First-principles data

Crystal; Case; Functional; Percentage of magnetic-ion-derived states at the poorer edge of the DMFT gap E_g, reported as 0 if E_g is zero or set by a wide band [%]
cubic perovskite SrRhO3; double counting: following, kelvin: 600; PBEsol+DMFT at 600 K; 0.0